DFT results

Q: What does r²SCAN+rVV10 give for an m-Hf<sub>0.5</sub>Zr<sub>0.5</sub>O<sub>2</sub> (111) slab in vacuum (P21/c, 3 cation layers) (Hf and Zr on alternating planes, each surface covered with 4 H<sub>2</sub>O per 49 Å² cell) (remark: not checked against measurements)?
A: The surface stress f<sub>xx</sub> (x along the 7.29 Å cell edge, tensile > 0) is 1.23 N/m, the surface stress perpendicular to the 7.29 Å cell edge (tensile positive) is -0.62 N/m and the magnitude of the shear component of the surface stress along the 7.29 Å axis is 0.39 N/m.